Computed values

[r²SCAN+rVV10] polar Pca2₁ phase of ZrO2 with 6.25 cat.% In and compensating vacancies on 1.56% of O sites, (111) film, +2% biaxial strain, one Zr30In2O63 SQS: mean Bader charge of In = 1.99 e, mean Bader charge of Zr = 2.69 e, mean Bader charge of O = -1.34 e
[r²SCAN+rVV10] tetragonal (P42/nmc) HfO2 with In on 6.25% of the cation sites and compensating vacancies on 1.56% of the O sites, clamped to the polar phase's (111) plane at 0% biaxial strain, in its own lowest orientation, one quasi-random Hf30In2O63 cell (remark: the tetragonal cell is distorted, and is tetragonal only on average): mean Bader charge of In = 2.00 e, mean Bader charge of Hf = 2.73 e, mean Bader charge of O = -1.37 e